Calculated properties

- rhombohedral Mg₄Zn₃HgF₈ in R-3m, #166: PET-MAD-S 1.6 (machine-learned potential) (remark: doubtful: the cell and its end members may not have kept one structure) mixing energy relative to MgHgF₂ and MgZnF₂ in the R-3m structure -0.506 meV/atom